Simulation summary

* otherwise H-covered Si(110), reaction Br* + H* → HBr(g) (recombinative desorption) at two bonded surface atoms (Ge-Br and Ge-H), 1.25 nm² cell: transition-state theory on RPBE//r2SCAN+rVV10 (remark: r2SCAN+rVV10 missed its lab check on barriers; the products lie above the transition state) log10 of the rate constant in s⁻¹ at 400 °C 0.7, log10 of the rate constant in s⁻¹ at 600 °C 3.6, log10 of the rate constant in s⁻¹ at 800 °C 5.4, log10 of the rate constant in s⁻¹ at 1000 °C 6.7
* otherwise clean Si(001)-(2×1) with one subsurface C atom directly below the reaction site, reaction SiH2Cl* → SiH2* + Cl* (decomposition of an adsorbed fragment; the group's Cl moves to a surface Si atom that is two bonds from its site, and its Si atom bonds to a surface Si atom that is two bonds from its site) at the two atoms of one dimer (Si-SiH2Cl and Si-Cl), A = 2.36 nm² per surface cell: transition-state theory on r2SCAN+rVV10 (remark: this method missed its lab check on barriers; a state with two lone dangling bonds may have a lower, spin-polarized form; other bonds change too) log10 of the rate constant in s⁻¹ at 400 °C 6.4, log10 of the rate constant in s⁻¹ at 600 °C 8.0, log10 of the rate constant in s⁻¹ at 800 °C 8.9, log10 of the rate constant in s⁻¹ at 1000 °C 9.6
* β-Si₃N₄(0001) substrate with reactive-site densities of 6.0 NH₂/nm² and 6.0 NH/nm², reaction N-H* + SiI4 → N-SiI3* + HI (first ligand exchange), A = 1.50 nm² per surface cell: transition-state theory on HSE06-D3(BJ)//r2SCAN+rVV10 (remark: r2SCAN+rVV10 missed its lab check on barriers; a lower path may exist) log10(k/s⁻¹) from the adsorbed state at 300 °C 4.0, log10(k/s⁻¹) from the adsorbed state at 400 °C 5.1
* OH-terminated α-Al₂O₃(0001) with a bridging-OH coverage of 15.3 per nm², reaction O-H* + O-ZnEt* → (O)2Zn* + C2H6 (later ligand exchange; following O-H* + ZnEt2 → O-ZnEt* + C2H6; the grafted Zn is bonded to one O and two OH of the surface), A = 1.37 nm² per surface cell: transition-state theory on HSE06-D3(BJ)//r2SCAN+rVV10 (remark: r2SCAN+rVV10 missed its lab check on barriers) log10 of the rate constant in s⁻¹ at 100 °C -4.2, log10 of the rate constant in s⁻¹ at 200 °C -0.7, log10 of the rate constant in s⁻¹ at 300 °C 1.7, log10 of the rate constant in s⁻¹ at 400 °C 3.3
* Ti(0001) bearing 3.4 terrace Cl per nm², etch step *TiCl + *Cl → TiCl2(g) (the Ti is an adatom, and takes Cl from the terrace), surface area of 1.19 nm² per cell: transition-state theory on rev-vdW-DF2//r2SCAN+rVV10 (remark: not checked against measurements; its electronic state is in doubt; r2SCAN+rVV10's magnetism here may be an artefact; the products lie above the transition state) log10 of the rate constant for crossing the barrier (in s⁻¹) at 25 °C 9.2, log10 of the rate constant for crossing the barrier (in s⁻¹) at 250 °C 10.6, log10 of the rate constant for crossing the barrier (in s⁻¹) at 600 °C 11.4
* pristine AlN(10-10), etch step *NH + HCl(g) → Cl (on 1 Al) + *NH-H (HCl splitting its H-Cl bond; once the site has reacted with 1 HCl), simulation cell of 0.93 nm²: transition-state theory on r2SCAN+rVV10 (remark: not checked against measurements) log10(k/s⁻¹) for barrier crossing from the adsorbed state at 25 °C 9.1, log10(k/s⁻¹) for barrier crossing from the adsorbed state at 250 °C 10.4, log10(k/s⁻¹) for barrier crossing from the adsorbed state at 600 °C 11.0
* H-terminated Si(110) except at the reaction site, reaction Ge2H6(g) → Ge2H5* + H* (dissociative adsorption) at two bonded surface atoms (bare Si and bare Si), A = 1.25 nm² per surface cell: transition-state theory on HSE06-D3(BJ)//r2SCAN+rVV10 (remark: r2SCAN+rVV10 missed its lab check on barriers) log10(k/s⁻¹) from the adsorbed state at 800 °C 11.0, log10(k/s⁻¹) from the adsorbed state at 1000 °C 11.3
* mono-Cl-terminated Ge(100)-(2×1) (one Cl bonded to each dimer atom), etch step (*Ge)2GeCl2 → the surface without it + GeCl2(g) (GeCl2 leaving; once the site has reacted with 1 HCl), surface area of 1.28 nm² per cell: transition-state theory on HSE06-D3(BJ)//r2SCAN+rVV10 (remark: r2SCAN+rVV10 missed its lab check on barriers; a lower path may exist; includes the strain of a crowded layer; the products lie above the transition state) log10 of the rate constant for crossing the barrier (in s⁻¹) at 25 °C -12.1, log10 of the rate constant for crossing the barrier (in s⁻¹) at 250 °C -0.6, log10 of the rate constant for crossing the barrier (in s⁻¹) at 600 °C 5.5
* unmodified β-Ga₂O₃(010) surface, ligand transfer O* + MoF6 → O-MoF5* + F*, which hands F to a top Ga atom (originally bonded to 3 O), surface area of 1.37 nm² per cell: transition-state theory on r2SCAN+rVV10 (remark: not checked against measurements; a surface atom is also pulled from its site; the surface is metastable, as it has a lower form) log10(k/s⁻¹) from the adsorbed state at 150 °C 5.2, log10(k/s⁻¹) from the adsorbed state at 250 °C 6.6, log10(k/s⁻¹) from the adsorbed state at 350 °C 7.6
* hydroxylated m-HfO₂(-111) with 2.3 terminal and 2.3 bridging OH groups per nm², reaction O-H* + O-HfBr3* → (O)2HfBr2* + HBr (later ligand exchange; following O-H* + HfBr4 → O-HfBr3* + HBr; the grafted Hf is bonded to two O and one OH of the surface), A = 1.31 nm² per surface cell: transition-state theory on ωB97M-V//r2SCAN+rVV10 (remark: r2SCAN+rVV10 missed its lab check on barriers; a lower path may exist; other bonds change too; the products lie above the transition state; the saddle may be that of another motion) log10 of the rate constant in s⁻¹ at 100 °C -14.3, log10 of the rate constant in s⁻¹ at 200 °C -8.5, log10 of the rate constant in s⁻¹ at 300 °C -4.6, log10 of the rate constant in s⁻¹ at 400 °C -2.0
* Ru(0001) bearing 4.0 terrace O per nm², etch step *RuO + *O → RuO2(g) (the Ru is an adatom, and takes O from the terrace), surface area of 1.01 nm² per cell: transition-state theory on r2SCAN+rVV10 (remark: not checked against measurements; the products lie above the transition state) log10 of the rate constant for crossing the barrier (in s⁻¹) at 25 °C 5.4, log10 of the rate constant for crossing the barrier (in s⁻¹) at 250 °C 8.7, log10 of the rate constant for crossing the barrier (in s⁻¹) at 600 °C 10.4
* (101) surface of α-cristobalite SiO₂ with a surface NH₂ density of 4.9 nm⁻², reaction N-H* + Hf(NEtMe)4 → N-Hf(NEtMe)3* + HNEtMe (first ligand exchange), A = 1.63 nm² per surface cell: transition-state theory on rev-vdW-DF2//r2SCAN+rVV10 (remark: r2SCAN+rVV10 missed its lab check on barriers; the surface is metastable, as it has a lower form) log10(k/s⁻¹) from the adsorbed state at 100 °C 4.6, log10(k/s⁻¹) from the adsorbed state at 200 °C 6.3, log10(k/s⁻¹) from the adsorbed state at 300 °C 7.3, log10(k/s⁻¹) from the adsorbed state at 400 °C 8.1
* clean GaN(10-10), reaction Si (adatom) + Ga (top layer) → Si (top layer) + Ga (adatom) (an adatom's exchange into the top layer), 1.32 nm² cell: transition-state theory on rev-vdW-DF2//r2SCAN+rVV10 (remark: not checked against measurements) log10 of the rate constant in s⁻¹ at 700 °C 7.5, log10 of the rate constant in s⁻¹ at 900 °C 8.2, log10 of the rate constant in s⁻¹ at 1100 °C 8.7
* GaF₃(01-12) (5-fold-coordinated site), ligand transfer F* + BCl3 → Cl* + BFCl2, which hands Cl to a top Ga atom (originally bonded to 5 F), surface area of 2.01 nm² per cell: transition-state theory on HSE06-D3(BJ)//r2SCAN+rVV10 (remark: r2SCAN+rVV10 missed its lab check on barriers; a lower path may exist; the products lie above the transition state; the saddle may be that of another motion) log10(k/s⁻¹) from the adsorbed state at 150 °C 10.6, log10(k/s⁻¹) from the adsorbed state at 250 °C 11.1, log10(k/s⁻¹) from the adsorbed state at 350 °C 11.4
* clean AlAs(110), reaction Be (adatom) + Al (top layer) → Be (top layer) + Al (adatom) (an adatom's exchange into the top layer), 1.36 nm² cell: transition-state theory on r2SCAN+rVV10 (remark: not checked against measurements) log10 of the rate constant in s⁻¹ at 400 °C 8.4, log10 of the rate constant in s⁻¹ at 550 °C 9.2, log10 of the rate constant in s⁻¹ at 700 °C 9.8
* clean 2×1 Si(001) with all top-layer sites occupied by germanium, reaction Sn (second layer) + Ge (top layer) → Sn (top layer) + Ge (second layer) (direct exchange between the top two layers; the two bonded atoms swap places directly, with no adatom or vacancy to help), A = 2.36 nm² per surface cell: transition-state theory on r2SCAN+rVV10 (remark: not checked against measurements; a bare dimer is flat rather than buckled in some state) log10 of the rate constant in s⁻¹ at 400 °C 4.4, log10 of the rate constant in s⁻¹ at 600 °C 6.4, log10 of the rate constant in s⁻¹ at 800 °C 7.7, log10 of the rate constant in s⁻¹ at 1000 °C 8.6